Simulation summary

Formula, Space group, Case, Functional, Remark, Length of the most stretched Cu–Be bond at 7.5% tensile strain [Å], Length of the most stretched Cu–Be bond at 10% tensile strain [Å], Length of the most stretched Cu–Be bond at 12.5% tensile strain [Å], Length of the most stretched Cu–Be bond at 15% tensile strain [Å], Length of the most stretched Cu–Be bond at 17.5% tensile strain [Å], Length of the most stretched Cu–Be bond at 20% tensile strain [Å]
CuBe, Pm-3m, [110] tensile deformation with full transverse and shear relaxation, DFT-r2SCAN, past the first instability in r2SCAN, 2.401, 2.435, 2.471, 2.507, 2.546, 2.585